Simulation summary

trigonal Sn4Ge7Si in No. 156 (-1% (0001) biaxial strain) was studied in GGA-PBEsol, where its volume equals 25.9 Å³/atom.